Calculated properties

Q: What does HSE06 give for BaSrCaMoO<sub>6</sub> in F-43m, #216?
A: The E<sub>f</sub> is -2.68 eV/atom.

Q: What does HSE06 give for VNbC<sub>2</sub> in I4<sub>1</sub>/amd, #141 (remark: doubtful: it includes the strain energy of another functional's geometry)?
A: The E<sub>f</sub> is -0.54 eV/atom.

Task: estimate the LDA result for potassium hexafluorotantalate in Fm-3m, #225.
Answer: E<sub>f</sub> -3.40 eV/atom

Q: What does PBEsol give for AuS<sub>2</sub>Cl in C222<sub>1</sub>, #20 (remark: doubtful: it includes the strain energy of another functional's geometry)?
A: The E<sub>f</sub> is -0.16 eV/atom.

Task: estimate the MACE-MPA-0 (machine-learned potential) result for Ca<sub>2</sub>CdO<sub>3</sub> in Immm, #71.
Answer: E<sub>f</sub> -2.47 eV/atom

Q: What does PBEsol give for Ga<sub>3</sub>AlAs<sub>2</sub>Sb<sub>2</sub> in P3m1, #156?
A: The E<sub>f</sub> is -0.21 eV/atom.

Q: What does AM05 give for CaFeO4 in I41/a (remark: doubtful: it includes the strain energy of another functional's geometry)?
A: The E<sub>f</sub> is -1.64 eV/atom.

Q: What does HSE06 give for SrSn<sub>2</sub> in P-3m1, #164?
A: The E<sub>f</sub> is -0.53 eV/atom.

Q: What does PET-OMat-S (machine-learned potential) give for Ti<sub>2</sub>Nb<sub>3</sub>Fe in R-3m, #166?
A: The E<sub>f</sub> is 0.06 eV/atom.

Q: What does LDA give for ZrMoN2 in Amm2 (remark: doubtful: it includes the strain energy of another functional's geometry)?
A: The E<sub>f</sub> is -1.58 eV/atom.

Q: What does WC give for Ge<sub>7</sub>STe<sub>6</sub> in R-3m, #166 (remark: doubtful: it includes the strain energy of another functional's geometry)?
A: The E<sub>f</sub> is -0.16 eV/atom.

Task: estimate the MACE-MPA-0+D3(BJ) (machine-learned potential) result for Ca<sub>2</sub>InO<sub>3</sub>Cl in P4/nmm, #129.
Answer: E<sub>f</sub> -2.46 eV/atom

Task: estimate the HSE06 result for Ti<sub>4</sub>PAsBi<sub>2</sub> in P2/m, #10.
Answer: E<sub>f</sub> -0.66 eV/atom

Task: estimate the BEEF-vdW result for Ca<sub>6</sub>S<sub>5</sub>Se in C2/m, #12.
Answer: E<sub>f</sub> -2.24 eV/atom

Task: estimate the PBEsol result for Tl<sub>2</sub>HfZrS<sub>4</sub>Cl<sub>2</sub> in Pm, #6.
Answer: E<sub>f</sub> -1.35 eV/atom

Task: estimate the MS2 result for YTiB₄ in #47 (superlattice period 1 + 1) (remark: doubtful: it includes the strain energy of another functional's geometry).
Answer: E<sub>f</sub> -0.74 eV/atom